Au₁₁BaSi (C2/m, no. 12) by r2SCAN meta-GGA → enthalpy of formation -0.21 eV/atom
MoRh2Cu (I4/mmm) by r2SCAN meta-GGA → enthalpy of formation -0.14 eV/atom
Ti₄MnSe₈ (F4̄3m, no. 216) by r2SCAN meta-GGA → enthalpy of formation -1.25 eV/atom
Ra2CdSb2 (Ibam) by r²SCAN+rVV10 → enthalpy of formation -0.97 eV/atom
MoWMg₂N₄ (P6̄m2, no. 187) by r2SCAN meta-GGA → enthalpy of formation -1.07 eV/atom
C₁₂H₁₇NO₄ (C2/c, no. 15) by r²SCAN+rVV10 → enthalpy of formation -0.33 eV/atom
Rh₂RuTi₃ (P4/mmm, no. 123) by r2SCAN meta-GGA → enthalpy of formation -0.80 eV/atom
ZnEuCl₄ (I4₁/a, no. 88) by r²SCAN+rVV10 → enthalpy of formation -2.14 eV/atom
TaNb4C4 (I4/m) by r2SCAN meta-GGA → enthalpy of formation -0.66 eV/atom
ZnRhNd (Pnma, no. 62) by r2SCAN meta-GGA → enthalpy of formation -0.68 eV/atom
CuPt₂La (R3̄m, no. 166) by r2SCAN meta-GGA → enthalpy of formation -0.80 eV/atom
Ru₃MoNb₆ (P2₁/m, no. 11) by r2SCAN meta-GGA → enthalpy of formation -0.27 eV/atom
AlZn₃Pt₄Y₂ (P4̄m2, no. 115) by r2SCAN meta-GGA → enthalpy of formation -0.93 eV/atom
ReK₂Br₄Cl₂ (C2/m, no. 12) by r²SCAN+rVV10 → enthalpy of formation -1.33 eV/atom
CsNpSbO6 (Imma) by r2SCAN meta-GGA → enthalpy of formation -2.37 eV/atom
Cu₄SrAsP₂ (P4/mmm, no. 123) by r2SCAN meta-GGA → enthalpy of formation -0.42 eV/atom